First-principles data

| Compound | Space group | Method | Result |
|---|---|---|---|
| trigonal ordered Ge0.5Si0.5 | P-3m1 | r2SCAN meta-GGA | root-mean-square displacement of Ge along one axis at 298 K 0.081 angstrom; root-mean-square displacement of Si along one axis at 298 K 0.079 angstrom |
| Hg2CdZnS4 | I-42m | r2SCAN meta-GGA | root-mean-square displacement of Hg along one axis at 298 K 0.165 angstrom; root-mean-square displacement of Cd along one axis at 298 K 0.135 angstrom; root-mean-square displacement of Zn along one axis at 298 K 0.121 angstrom; root-mean-square displacement of S along one axis at 298 K 0.117 angstrom |